DFT results

formula	symmetry	theory	remark	result
CaBi2RhO6	P21/c	DFT-r2SCAN	-	elastic constant (C46) 2.9 GPa
Hf3InB	Pm-3m	DFT-r2SCAN	-	electrons per atom (filled shells, Hf 5d) 2.9; band centre from the Fermi level (filled shells, Hf 5d) -2.37 eV; electrons per atom (filled shells, In 5s) 1.1; band centre from the Fermi level (filled shells, In 5s) -6.35 eV; electrons per atom (filled shells, In 5p) 2.6; band centre from the Fermi level (filled shells, In 5p) -2.44 eV
Fe2SrGe2	#12	DFT-r2SCAN	-	mean Bader charge (Sr) 1.36 e; mean Bader charge (Fe) 0.20 e; mean Bader charge (Ge) -0.88 e
Ni3MgSr2As4	#115	DFT-r2SCAN	-	colour CIELAB (L*) 57; colour CIELAB (a*) 10; colour CIELAB (b*) -13; colour CIELAB (C*) 16
Sn2Ni4Ca	#140	DFT-r2SCAN	metallic, and in good metals electrons carry most of the heat	bulk over shear modulus 3.44; longitudinal sound speed 4.73 km/s; transverse sound speed 2.17 km/s; mean sound speed 2.44 km/s; Debye temperature 287 K; minimum lattice thermal conductivity 0.79 W/(m K)
TaRh2Zn	Fm-3m	DFT-r2SCAN	-	reflectance (450 nm) 50 %; reflectance (550 nm) 39 %; reflectance (633 nm) 45 %; reflectance (650 nm) 45 %
MoCaF5	#14	r²SCAN+U	-	bulk modulus 42 GPa
Mo2EuKO8	#2	DFT-r2SCAN	-	elastic constant (C44) 27.1 GPa; elastic constant (C55) 28.3 GPa; elastic constant (C66) 30.9 GPa; elastic constant (C14) -6.1 GPa; elastic constant (C15) -3.7 GPa; elastic constant (C16) 2.9 GPa